Calculated properties

| Formula | Symmetry | Case | Method | WF [eV] |
|---|---|---|---|---|
| NbNiB2 | Pnma | (001) surface, no spin | DFT-r2SCAN | 4.70 |
| NaCl-type mercury polonide(100) surface | - | - | r2SCAN+rVV10 | 4.79 |
| SrMg6Cd2 | P4/mmm | (113) surface | DFT-r2SCAN | 3.53 |
| LaBi | Fm-3m | (100) surface | r2SCAN+rVV10 | 3.83 |